Calculated properties

[SevenNet-l3i5 (machine-learned potential)] Na2AgAsS4 in I-4: shear modulus (Hill average) = 8.16 GPa, Young's modulus (Hill average) = 21.92 GPa, elastic constant C11 = 43.59 GPa, elastic constant C12 = 21.38 GPa, elastic constant C13 = 16.56 GPa, elastic constant C33 = 24.73 GPa
[PET-OMat-S (machine-learned potential)] hafnium molybdenum oxide HfMoO4 in I41/amd: shear modulus (Hill average) = 135.7 GPa, Young's modulus (Hill average) = 346.3 GPa, elastic constant C11 = 547.7 GPa, elastic constant C12 = 111.9 GPa, elastic constant C13 = 114.5 GPa, elastic constant C33 = 544.2 GPa
[PET-MAD-S 1.6 (machine-learned potential)] BaZn3Ga in I4mm: shear modulus (Hill average) = 21.27 GPa, Young's modulus (Hill average) = 55.33 GPa, elastic constant C11 = 92.29 GPa, elastic constant C12 = 10.95 GPa, elastic constant C13 = 39.45 GPa, elastic constant C33 = 53.58 GPa
[MACE-MPA-0+D3(BJ) (machine-learned potential)] Rb6Tl3AsP2 in C2: shear modulus (Hill average) = 6.18 GPa, Young's modulus (Hill average) = 16.72 GPa, highest zone-centre vibration of the computed cell = 218.3 cm⁻¹, energy of mixing from Rb2TlAs and Rb2TlP in the Amm2 structure = 1.349 meV/atom, Poisson's ratio (Hill average) = 0.353, longitudinal speed of sound in a polycrystal = 2.392 km/s
[MACE-MPA-0 (machine-learned potential)] Sn2Si4CGe5 in R3: shear modulus (Hill average) = 25.00 GPa, Young's modulus (Hill average) = 64.96 GPa, elastic constant C11 = 83.57 GPa, elastic constant C12 = 35.09 GPa, elastic constant C13 = 35.37 GPa, elastic constant C33 = 110.9 GPa
[SevenNet-0 (machine-learned potential)] potassium copper oxide K2CuO2 in I4/mmm: shear modulus (Hill average) = 13.09 GPa, Young's modulus (Hill average) = 34.41 GPa, elastic constant C11 = 41.28 GPa, elastic constant C12 = 19.65 GPa, elastic constant C13 = 20.96 GPa, elastic constant C33 = 87.84 GPa
[PET-OMat-S (machine-learned potential)] AlB6N4P3 in R3m: shear modulus (Hill average) = 122.3 GPa, Young's modulus (Hill average) = 305.5 GPa, elastic constant C11 = 345.2 GPa, elastic constant C12 = 141.1 GPa, elastic constant C13 = 79.91 GPa, elastic constant C33 = 546.1 GPa
[r²SCAN] TiRuPtSn in Imm2: shear modulus (Hill average) = 80.91 GPa, Young's modulus (Hill average) = 214.9 GPa, Poisson's ratio (Hill average) = 0.328, longitudinal speed of sound in a polycrystal = 5.112 km/s, transverse speed of sound in a polycrystal = 2.586 km/s, elastic Debye temperature = 343.4 K
[MACE-MPA-0 (machine-learned potential)] calcium palladium silver antimonide Ca2Pd4AgSb3 in P-4m2: shear modulus (Hill average) = 13.57 GPa, Young's modulus (Hill average) = 38.30 GPa, elastic constant C11 = 85.38 GPa, elastic constant C12 = 53.22 GPa, elastic constant C13 = 74.11 GPa, elastic constant C33 = 102.4 GPa
[PET-MAD-S 1.6 (machine-learned potential)] IrRh3Cu3 intermetallic in P63/m: shear modulus (Hill average) = 78.73 GPa, Young's modulus (Hill average) = 209.7 GPa, elastic constant C11 = 324.8 GPa, elastic constant C12 = 164.3 GPa, elastic constant C13 = 132.6 GPa, elastic constant C33 = 364.1 GPa
[PET-OMAD-S (machine-learned potential)] Hf2Nb2Zn in I4/mmm: shear modulus (Hill average) = 33.98 GPa, Young's modulus (Hill average) = 92.81 GPa, elastic constant C11 = 155.4 GPa, elastic constant C12 = 100.7 GPa, elastic constant C13 = 97.54 GPa, elastic constant C33 = 136.8 GPa
[MACE-MPA-0 (machine-learned potential)] ZrGa2Al intermetallic in I-4m2: shear modulus (Hill average) = 76.76 GPa, Young's modulus (Hill average) = 182.4 GPa, elastic constant C11 = 197.2 GPa, elastic constant C12 = 99.82 GPa, elastic constant C13 = 31.15 GPa, elastic constant C33 = 174.0 GPa
[MACE-MPA-0 (machine-learned potential)] Ca4Ir4Ga2SiGe in I4mm: shear modulus (Hill average) = 36.81 GPa, Young's modulus (Hill average) = 93.04 GPa, highest zone-centre vibration of the computed cell = 310.5 cm⁻¹, energy of mixing from Ca2Ir2GaSi and Ca2Ir2GaGe in the P4mm structure = -2.136 meV/atom, Poisson's ratio (Hill average) = 0.264, longitudinal speed of sound in a polycrystal = 3.844 km/s
[r²SCAN] AgAlSeS in I212121 (remark: doubtful: the cell is unstable against strain in DFT): shear modulus (Hill average) = 17.02 GPa, Young's modulus (Hill average) = 46.89 GPa, Poisson's ratio (Hill average) = 0.378, longitudinal speed of sound in a polycrystal = 4.393 km/s, transverse speed of sound in a polycrystal = 1.948 km/s, elastic Debye temperature = 231.0 K
[SevenNet-l3i5 (machine-learned potential)] SrCaSe3S in Aem2: shear modulus (Hill average) = 21.38 GPa, Young's modulus (Hill average) = 54.61 GPa, highest zone-centre vibration of the computed cell = 328.0 cm⁻¹, energy of mixing from SrCaSe4 and SrCaS4 in the P4/nbm structure = 12.39 meV/atom, Poisson's ratio (Hill average) = 0.277, longitudinal speed of sound in a polycrystal = 4.007 km/s
[PET-OMAD-S (machine-learned potential)] HfTiW2As4 in Cm: shear modulus (Hill average) = 81.21 GPa, Young's modulus (Hill average) = 205.8 GPa, highest zone-centre vibration of the computed cell = 307.2 cm⁻¹, energy of mixing from TiWAs2 and HfWAs2 in the Pmc21 structure = 10.07 meV/atom, Poisson's ratio (Hill average) = 0.267, longitudinal speed of sound in a polycrystal = 4.841 km/s